Simulation summary

Crystal & System & Functional & Remark & Result \\
\hline
amorphous InGaZnO$_4$ surface model (OH coverage = 6.9 nm⁻²) & band of the Ga-C stretch of CH3 bonded to Ga (one mode per cell) at the reacting site after the step O-GaMe2* + H2O → O-GaMe(OH)* + CH4 (earlier: GaMe3 binds at O-H and loses Me as CH4), 1.2 nm² supercell & PBEsol & not checked against measurements; one small patch, and a learned potential made the glass; the product may have lower forms & infrared intensity (per cell, field normal to the surface) 15 km/mol \\
α-cristobalite SiO$_2$(101) surface with 4.9 single silanol groups per nm² & band of the bend of OH bonded to Si (mixed with the Si-O stretch of OH bonded to Si; motion of the slab's own bonds; one mode per cell) at the reacting site before the step O-H* + Ir(MeCp)(chd) → O-Ir(chd)* + MeCpH (chd = 1,3-cyclohexadiene), 1.6 nm² supercell & r2SCAN+rVV10 & not checked against measurements & infrared intensity (per cell, field normal to the surface) 0.7 km/mol \\
pristine Si(100) in the p(2×2) asymmetric-dimer structure & band of the symmetric Si-C stretch of CH3 bonded to Si (one mode per cell) at the reacting site after the step SiMe3Cl → SiMe3* + Cl*, 1.2 nm² supercell & PBEsol & not checked against measurements; the product may have lower forms & infrared intensity (per cell, field normal to the surface) 3.5 km/mol \\
NH$_2$/NH-terminated β-Si$_3$N$_4$(10$\bar{1}$0) (4.5 NH$_2$ nm⁻², 4.5 NH nm⁻²) & band of the N-H stretch of hydrogen-bonded NH bonded to two Si (one mode per cell) at the reacting site after the step N-H* + SiMe3(NMe2) → N-SiMe3* + HNMe2, 1.3 nm² supercell & PBEsol & not checked against measurements; the product may have lower forms; rough, from few k-points & infrared intensity (per cell, summed over both in-plane directions) 460 km/mol \\
hydroxylated monoclinic HfO2(-111), with 2.3 terminal OH and 2.3 bridging OH per nm² & band of the bend of OH bonded to two Hf (mixed with the motion of the slab's own bonds; the 5th highest in wavenumber of 5 such; one mode per cell) at the reacting site before the step O-H* + RuCp2 → O-Ru(C5H5)* + CpH, 1.3 nm² cell & r2SCAN+rVV10 & not checked against measurements & infrared intensity (per cell, field normal to the surface) 21 km/mol \\
bare Rh(111) & band of the in-plane vibration of H bonded to three Rh (the lower in wavenumber of 2 such; one mode per cell) at the reacting site before the step Br* + H* → HBr (earlier: HBr dissociates at a bond to H), 1.0 nm² cell & PBEsol & not checked against measurements & infrared intensity (per cell, field normal to the surface) 0.0 km/mol \\